Calculated properties

When an As vacancy with extra H near the In-terminated InAs(001)/Al2O3 interface (interface 1 (cation-terminated upper (001) face of InAs under Al2O3), 2.0 Å into InAs) is calculated with DFT (r2SCAN) (remark: one site in one model; a nearby site is lower; a lower state of another sort isn't counted; includes a wider rearrangement of the stack; the defect moves or rebonds away from this site; its depth differs with its charge; not checked against measurements), the binding energy (positive if bound) relative to interstitial H 7.0 Å into the InAs (Fermi level at the VBM of InAs) is 0.12 eV, the binding energy (positive if bound) relative to interstitial H 7.0 Å into the InAs (Fermi level at mid-gap of InAs) is 0.12 eV and the binding energy (positive if bound) relative to interstitial H 7.0 Å into the InAs (Fermi level at the CBM of InAs) is 0.12 eV.